Calculated properties

LDA (VWN) gives SnPtSe₄ (space group P2/m, #10) (remark: doubtful) a N(E) within ~0.2 eV of E_F of 0.104 states/eV per atom.
PBE gives the (110) surface of fluorite-type PtAl2 (space group Fm-3m) (8.4 Å film) a N(E) within ~0.2 eV of E_F of 0.398 states/eV per atom.
LDA predicts that a (11-20)-oriented surface of TaSiC₂ (space group P3m1, #156) (9.7 Å film) has a N(E) within ~0.2 eV of E_F of 0.317 states/eV per atom.
PBEsol gives a (100)-oriented surface of Fe₃Co₂Ni (space group Cmmm, #65) (3.8 Å film) a N(E) within ~0.2 eV of E_F of 0.894 states/eV per atom, a spin polarisation of the electronic states near the Fermi level of -64.48 % and a highest spin moment of any atom of 2.878 Bohr magnetons.